{"formula": "ordered CuS0.25Se0.25Te0.5", "sg": "#156", "xc": "MACE-MPA-0 (machine-learned potential)", "lowest zone-centre optic mode frequency (negative when imaginary) [cm^-1]": 31.98}
{"formula": "Al3AsSb2", "sg": "#44", "case": "+0.8% (001) biaxial strain", "xc": "PET-OMat-S (machine-learned potential)", "lowest zone-centre optic mode frequency (negative when imaginary) [cm^-1]": 66.52}
{"formula": "NaAlSi", "sg": "P4/nmm", "case": "+1.5% uniaxial strain along [001], other dimensions held", "xc": "PET-MAD-S 1.6 (machine-learned potential)", "lowest zone-centre optic mode frequency (negative when imaginary) [cm^-1]": 126.8}
{"formula": "In2GaAs2Sb", "sg": "P-3m1", "xc": "r2SCAN", "lowest zone-centre optic mode frequency (negative when imaginary) [cm^-1]": 49.62}
{"formula": "Sn2PbSi", "sg": "#160", "xc": "SevenNet-0 (machine-learned potential)", "remark": "doubtful: it relaxed to a cell whose proportions differ from the given one's by over 8%", "lowest zone-centre optic mode frequency (negative when imaginary) [cm^-1]": 31.59}
{"formula": "ordered Mg0.75Zn0.25O", "sg": "#221", "case": "sheared by +1.2% between the [001] and [110] axes", "xc": "PBE+D3(BJ)", "lowest zone-centre optic mode frequency (negative when imaginary) [cm^-1]": 177.7}
{"formula": "Cd2Zn2S3Se", "sg": "Cm", "xc": "SevenNet-l3i5 (machine-learned potential)", "lowest zone-centre optic mode frequency (negative when imaginary) [cm^-1]": 44.45}
{"formula": "Co4IrSi10", "sg": "C2/m", "xc": "MACE-MPA-0 (machine-learned potential)", "lowest zone-centre optic mode frequency (negative when imaginary) [cm^-1]": 79.78}